Crystal; Space group; Method; G_H [GPa]; VRH Young's modulus [GPa]; Elastic stiffness constant C11 [GPa]; Elastic stiffness constant C12 [GPa]; Elastic stiffness constant C13 [GPa]; Elastic stiffness constant C33 [GPa]
GaAl2B3As6; P3m1; MACE-MPA-0 (machine-learned potential); 35.84; 92.78; 117.4; 52.70; 43.50; 167.5